## orthorhombic ScTi4N5 in Immm
r²SCAN results
work of adhesion Wad on Cu(111) (r2SCAN): 1.38 J/m²

## hexagonal WC(10-10)/tetragonal BaHI(001)
r2SCAN+rVV10 results
shortest interfacial contact distance: 3.39 angstrom
interfacial dipole energy: 0.296 eV

## BaTiO3–Ba0.5Sr0.5Hf0.25Ti0.75O3 heterointerface on a (001) KNbO3 substrate
a dielectric-dependent hybrid + spin-orbit coupling results
remark: this method failed a lab check: barrier for electrons
conduction band discontinuity ΔEc (positive if higher in Ba0.5Sr0.5Hf0.25Ti0.75O3): 0.0274 eV

## trigonal BaMg2Bi2(0001) with a rhombohedral Bi2Te2Se(0001) overlayer
r2SCAN+rVV10 with HSE06 band edges results
valence band discontinuity ΔEv (positive if higher in Bi2Te2Se): -1.63 eV
conduction band discontinuity ΔEc (positive if higher in Bi2Te2Se): -1.90 eV